Calculated properties

Zr2Rh3In2 [R-3m]
functional: DFT (r2SCAN)
enthalpy of formation: -0.77 eV/atom

KRhRuCl6 [P312]
functional: r²SCAN+rVV10
enthalpy of formation: -1.13 eV/atom

Li6H5F [C2/m]
functional: DFT (r2SCAN)
enthalpy of formation: -0.91 eV/atom

MnPtTe4 [C2/m]
functional: r²SCAN+rVV10
enthalpy of formation: -0.39 eV/atom

KLi2NpBr6 [R3]
functional: r²SCAN+U
enthalpy of formation: -1.85 eV/atom

CaYAu2 [Amm2]
functional: DFT (r2SCAN)
enthalpy of formation: -0.88 eV/atom

BaPdGa3 [Cmcm]
functional: DFT (r2SCAN)
enthalpy of formation: -0.62 eV/atom

BaVF6 [C2/m]
functional: r²SCAN+U
enthalpy of formation: -3.56 eV/atom

Co(PO4)(OH) [P-1]
functional: r²SCAN+U
enthalpy of formation: -1.55 eV/atom

CsTlGeS3 [P-1]
functional: r²SCAN+rVV10
enthalpy of formation: -0.84 eV/atom

Co4Ga [I4/m]
functional: DFT (r2SCAN)
enthalpy of formation: -0.03 eV/atom

Na3Tl3FeBr8 [C2/m]
functional: r²SCAN+U+rVV10
enthalpy of formation: -1.23 eV/atom

Hf4BN2 [Cmcm]
functional: DFT (r2SCAN)
enthalpy of formation: -1.33 eV/atom

TiTeO3F2 [P21/m]
functional: r²SCAN+rVV10
enthalpy of formation: -2.55 eV/atom

Rb7O2Br3 [I4/mmm]
functional: r²SCAN+rVV10
enthalpy of formation: -1.55 eV/atom

HfCuZn11 [C2/m]
functional: DFT (r2SCAN)
enthalpy of formation: -0.13 eV/atom